DFT results

With transition-state theory on ωB97M-V//r²SCAN+rVV10 with a CCSD(T) cluster correction, we obtain for the reaction SiH2Cl* + H* → SiH2* + HCl(g) (elimination from an adsorbed fragment; the group's Cl leaves with the other site's H, and its Si atom bonds to that site) at neighbouring atoms of two dimers in one row (Si-SiH2Cl and Si-H) on H/Si(001)-(2×1), H-covered everywhere but the reaction site (surface cell area 2.36 nm²) (remark: not checked against measurements) a common logarithm of the rate constant in s⁻¹ for going from the path's initial state over the barrier at 400 °C of -10.5, a common logarithm of the rate constant in s⁻¹ for going from the path's initial state over the barrier at 600 °C of -5.0, a common logarithm of the rate constant in s⁻¹ for going from the path's initial state over the barrier at 800 °C of -1.6 and a common logarithm of the rate constant in s⁻¹ for going from the path's initial state over the barrier at 1000 °C of 0.8.